Simulation summary

| Crystal | Symmetry | Case | Method | Calculated band gap [eV] | lab value |
|---|---|---|---|---|---|
| Ca5SSeTe3 | Cm | at the lattice parameters of Sr5Te3SSe | DFT (PBEsol) | 1.71 | - |
| Al2As2InN | Cm | at the lattice parameters of InAl2NSb2 | HISS | 0.00 | - |
| CsZnSb | P-6m2 | - | DFT-LDA | 0.20 | - |
| HfSe3TeZr | P3m1 | uniaxial strain ε = -0.75% along [1-100] | HSE06+D3(BJ) | 0.00 | - |
| Ca2CuSr | P4mm | - | HSEsol | 0.00 | - |
| B4HfTi | Immm | - | r2SCAN+D3(BJ)-ATM+SOC | 0.00 | - |
| GeHfTi | P4/nmm | - | HSE12 | 0.00 | - |
| Ba2AgAuO4 | C2/m | - | HSE06 hybrid DFT | 2.14 | - |
| Co4Si4TaZr | Cmmm | +1.6% equibiaxial strain in (001), other strain components zero | HSE06 hybrid DFT | 0.00 | - |
| Ga5Al3Sb4As4 | Amm2 | - | HSE06 hybrid DFT | 0.92 | - |
| stannite-type Cu2GeS4Zn | - | - | r2SCAN meta-GGA | 0.78 | band gap = 2.25 eV (stannite, 300 K, direct) |
| Br4Cu2Zn | P-42m | - | DFT-LDA | 1.15 | - |
| MgTe | F-43m | - | DFT (PBEsol) | 2.34 | band gap = 3.4 eV (zincblende, direct, low temperature) |
| Be2SeTe3Zn2 | Cm | - | DD-r2SCANH | 2.78 | - |
| HfInIrMg | F-43m | - | WC | 0.75 | - |
| NV2Zn | R-3m | - | vdW-DF-C09 | 0.00 | - |